Compound, Space group, Method, Holes' density-of-states mass on HSE06's bands [mₑ], "Weighted electron mobility, the mobility times the density-of-states mass to the power 3/2 [cm²/(V s)]"
InGaAl2O6, C2/c, "PBEsol, with HSE06's band energies", 3.14, 26